Simulation summary

aqueous half-reaction [Ru(NH3)3(H2O)3]³⁺ + e⁻ ⇌ [Ru(NH3)3(H2O)3]²⁺ by PBE0-D3(BJ)/SMD//B3LYP-D4 with no outer waters and a literature proton hydration energy (remark: the same calculation in ωB97M-V/SMD missed its lab check; the method's mean absolute error on like measurements is 0.38 V) → standard reduction potential vs SHE 0.44 V
gaseous CoOI2, name: diiodooxocobalt by ωB97M-V without VV10//ωB97X-D3(BJ) (remark: not checked against measurements; a ground state's spin is unsure) → mean static electronic polarizability 17.8 Å³
SiHOCH(CH3)2 adsorbed on Si-terminated C49-TiSi2(021) (axes a < c < b) by rev-vdW-DF2 (remark: the surface itself rearranges) → Si-H bond length within the adsorbate 1.50 Å
amorphous In-Ga-Zn oxide (In:Ga:Zn = 1:1:4), H atom (neighbours Zn at 1.76 Å (which has 3 O), Zn at 1.83 Å (3 O), Zn at 1.93 Å (4 O); nearest O at 2.64 and 2.65 Å) at an O vacancy holding one H (charge +1; as H on metal; the missing O was bonded to 1 In and 3 Zn; nearest metals Zn at 1.9 Å, Zn at 1.9 Å, Zn at 1.9 Å, In at 2.4 Å and Zn at 3.4 Å) by LAK on r²SCAN geometries (remark: such values missed their lab check, which had only other elements; a learned potential made the glass; the sign means little, as η is near 1) → quadrupole coupling C_Q of ²H 0.036 MHz, field-gradient asymmetry η 0.99